Simulation summary

formula; space group; system; method; remark; substitutional energy [eV]
V₂Pt₉Au; P4/mmm; point defect Ni_Pt (site 4 of 4), 1/18 substitution; r2SCAN+rVV10; doubtful: it includes the strain energy of another functional's geometry; 0.3
BaYIn₂; P4/mmm; point defect Sr_Ba, 1/8 substitution; HSE06; -; 0.1
Hf₃CuGa₃; C2/m; point defect Zr_Hf (9-fold site), 1/18 substitution; r2SCAN+SOC; doubtful: it includes the strain energy of another functional's geometry; -0.2
CuAu-ordered copper aluminium diselenide; -; point defect Pb_Cu, 1/8 substitution; MS-B86bl; doubtful: it includes the strain energy of another functional's geometry; 1.2
chalcopyrite-type zinc tin antimonide; -; point defect Cr_Sn, 1/8 substitution; r2SCAN+rVV10; doubtful: it includes the strain energy of another functional's geometry; 1.2
L12 Pt₃In; Pm3̄m; point defect Al_Pt, 1/24 substitution; PET-MAD-S 1.6 (machine-learned potential); -; -1.4
Nb3Au2; I4/mmm; Pt substituting for Nb (next to 2 Au and 12 Nb), 1 in 15; HSE06; -; 0.1
MgYAuCu; F4̄3m; point defect Ag_Au, 1/8 substitution; r2SCAN; -; 1.1
α-Ta2C; P-3m1; Cr substituting for Ta, 1 in 18; PET-OMat-S (machine-learned potential); -; 1.3
Y3Pt2Ni; P21/m; Sc substituting for Y (next to 1 Ni and 6 Pt), 1 in 12; HSE06; -; 0.1
BaIr₂Sn₂; Cmme; point defect Rh_Ir (4-fold site), 1/12 substitution; PET-OMat-S (machine-learned potential); -; -0.5
Li₂Tl; Cmcm; point defect Cd_Tl, 1/12 substitution; LDA; doubtful: it includes the strain energy of another functional's geometry; 0.2
WMo4Ge10; Fmmm; Si substituting for Ge (next to 5 Ge, 2 Mo and 3 W), 1 in 30; r2SCAN+SOC; doubtful: it includes the strain energy of another functional's geometry; -0.5
MgLa₃Bi₅; P6₃/mcm; point defect Ge_Bi (8-fold site), 1/20 substitution; PBEsol; -; 0.7
orthorhombic SiS2; Ibam; I substituting for S, 1 in 24; r2SCAN+D3(BJ)-ATM; -; 2.3
Pb6STe5; P-3m1; Bi substituting for Pb (site 2 of 3), 1 in 24; optB86b-vdW; doubtful: it includes the strain energy of another functional's geometry; 0.8
silver(I) dichromate (Ag₂Cr₂O₇); C2/m; vanadium on the chromium site, 1/6 substitution; r2SCAN; doubtful; -1.2
EuAl3B4O12; R32; S substituting for O (site 2 of 3), 1 in 24; r2SCAN; doubtful: the reference from which the result counts may be unsound; 5.0
ZnGaAsS; R3m; point defect In_Ga, 1/13 substitution; HSE06; doubtful: it includes the strain energy of another functional's geometry; 0.5
CuHg2BSe4; I-4; Cd substituting for Cu, 1 in 5; r2SCAN; -; -0.1
Sc3NiGa2Al3; P31m; Cu substituting for Ga, 1 in 6; mBEEF; doubtful: it includes the strain energy of another functional's geometry; 0.7
Nb3B4; C2/m; Zr substituting for Nb (7-fold site), 1 in 15; r2SCAN+SOC; doubtful: it includes the strain energy of another functional's geometry; 0.0
BaMgCu2; R-3m; Ga substituting for Mg, 1 in 8; PET-OMAD-S (machine-learned potential); -; -0.7
trivanadium tetrasulfide (V₃S₄); P6₃/m; point defect Mo_V, 1/12 substitution; r2SCAN; -; 0.8
Nb₄WC₂N₃; P6̄m2; point defect Hf_W, 1/4 substitution; SCAN+rVV10; doubtful: it includes the strain energy of another functional's geometry; -3.1
Ba₂Pt₃ZnSi₄; C222; point defect La_Ba, 1/6 substitution; r2SCAN; -; -1.6
monoclinic indium vanadate; C2/m; point defect Tl_In (site 1 of 2), 1/4 substitution; PBEsol; -; 2.5
BaMgPdAl; R3m; point defect Ga_Al, 1/8 substitution; MS-PBEl; doubtful: it includes the strain energy of another functional's geometry; -0.3
Cs₂GeSb₂; C2/c; point defect In_Ge, 1/6 substitution; PET-OMat-S (machine-learned potential); -; -0.2
Ti₄TaN₄; I4/m; point defect Hf_Ti, 1/16 substitution; SevenNet-0 (machine-learned potential); -; 0.3
BeHg₃Te₄; I4̄2m; point defect Cd_Hg (site 2 of 2), 1/12 substitution; r2SCAN+D4; doubtful: it includes the strain energy of another functional's geometry; -0.7
Ag₇Al₃; Pm; point defect Au_Ag (site 3 of 7), 1/28 substitution; LDA; doubtful: it includes the strain energy of another functional's geometry; -0.3